DFT results

At the DFT (r2SCAN) level, Si_Sb (3-fold site) in a sheet of Bi₂Sb₂SeTe₂S₃ (with 25% silicon) shows an electron affinity of 4.81 eV. According to PBE+D3(BJ), a sheet of HfPt2S6 (P-31m) (2 layers) has an electron affinity of 4.79 eV. At the rVV10 level, a sheet of Ge₂SSe (Pmc2₁, orthorhombic) (4L) (remark: doubtful) shows an electron affinity of 3.59 eV. According to DFT (LDA), a (110) slab of chalcopyrite silver indium selenide (4.4 Å slab) has an electron affinity of 4.15 eV. At the HSE06@PBE level, a (112̄0) slab of Al₂PAs (R3m, rhombohedral) (15.8 Å slab) shows an electron affinity of 4.16 eV. At the RPBE level, the (110) surface of rutile SnO2 (P42/mnm) (13.5 Å film) shows an electron affinity of 6.42 eV. When SnO2 (P42/mnm) is measured, the electron affinity is 4.8 eV. At the PBE+D3(BJ) level, a sheet of GaTeCl (Pnnm) (2 layers) shows an electron affinity of 4.30 eV. According to DFT (r2SCAN), a (110) slab of cubic strontium fluoride (Fm3̄m, cubic) (10.4 Å slab) has an electron affinity of 0.50 eV. According to DFT (r2SCAN), a (110) slab of rutile germanium dioxide (P4₂/mnm, tetragonal) (12.5 Å slab) has an electron affinity of 5.99 eV. At the DFT-PBEsol level, the (0001) surface of β-Ge3N4 (P63/m) (7.7 Å film) shows an electron affinity of 5.14 eV. According to PBEsol+D3(BJ), a (100) slab of gallium aluminum arsenide Ga₂AlAs₃ (Imm2, orthorhombic) (8.1 Å slab) has an electron affinity of 3.95 eV. According to PBE0@PBE, a sheet of tin platinum selenide SnPtSe₄ has an electron affinity of 4.13 eV.